At the r²SCAN level, cubic Sc12Fe6Sb (Im-3) shows a ΔHf of -0.11 eV atom⁻¹.